{"compound": "a-InGaZnO₄ (cooling rate 3 K/ps)", "system": "O atom (bonded to 3 Ga; 3.04 Å from the defect) at an O vacancy holding one H (charge +1; as H on metal; the missing O was bonded to 3 In; nearest metals In at 1.9 Å, In at 2.2 Å, In at 2.3 Å, Ga at 2.9 Å and Ga at 3.5 Å)", "method": "HSE06 on r2SCAN geometries", "remark": "such values missed their lab check; a learned potential made the glass", "¹⁷O quadrupolar coupling constant C_Q [MHz]": 5.50}